Simulation summary

r2SCAN+rVV10 predicts that SrRh3Zn2(30-31) surface in P6/mmm has a WF of 3.87 eV.